Computed values

Se2W, 2D sheet, biaxial strain ε_∥ = +1% / GGA-PBE / average nearest-neighbor distance: 2.556 Å / thickness between the outermost atoms: 3.336 Å / smallest first-neighbour distance of selenium: 2.556 Å / largest Se–ligand distance in the first coordination shell: 2.556 Å